Nb (110) [Im-3m]/BeO (11-20) [P6_3mc] by r2SCAN+rVV10 with HSE06 band edges (remark: this method failed a lab check: a barrier's change between two metals on one substrate) → φBn 4.50 eV, φBp 5.09 eV